Calculated properties

Compound; Case; Method; Remark; Smallest activation energy for an elementary H jump between metal cations, charge state -1 [eV]
interstitial H in non-crystalline InGaZnO4; mean over sites; r2SCAN meta-GGA; "a learned potential made the glass; not checked against measurements; in r2SCAN it would probably ionise first at some sites"; 0.78